First-principles data

Formula	Symmetry	System	Method	Remark	Result
CsLiCrO4	F-43m, No. 216	+3% biaxial strain in the (111) plane	DFT-PBE	doubtful	me* 3.63 m_0
InGa3Al2P6	Pm	+1.5% uniaxial strain along [010]	GW (G0W0@PBE)	-	theoretical smallest direct gap 2.156 eV
A15 Ti3Sb	-	-	DFT-PBE	-	density of states N(E) averaged over approximately EF ± 0.2 eV 1.707 states/eV per atom
ε-W2C	-	+2.4% biaxial strain in the (10-10) plane	PET-OMat-S (machine-learned potential)	-	mean atomic volume 13.0 Å^3/atom